Calculated properties

Ge7C [P-43m, #215], +1.6% biaxial strain in the (111) plane, other dimensions held / GFN1-xTB (tight binding) / density of states within about 0.2 eV of the Fermi level: 0.096 states/eV per atom / energy relative to the unstrained cell: 6.408 meV/atom / mean in-plane stress, positive in tension: 2.895 GPa
Nb5V2 [I4/mmm, #139], -1.2% biaxial strain in the (001) plane / r²SCAN (remark: doubtful: the average over energy may be far from the value at the Fermi level itself, and can even change the other way) / density of states within about 0.2 eV of the Fermi level: 1.443 states/eV per atom